Computed values

c-elemental silicon, pair made of a substitutional As atom and a substitutional Pt atom (As_Si–Pt_Si), charge -1, spin 1, about C3v symmetry, nucleus: Si with 3 Si at 2.34 to 2.36 Å and 1 As at 2.37 Å, 3.88 Å from the atom with the most spin, mean of 3 alike
functional: PBEsol on HSE06 geometries
remark: the ground state is unsure; sensitive to the k-mesh
site spin magnetisation (Voronoi-cell integration): 0.019 electrons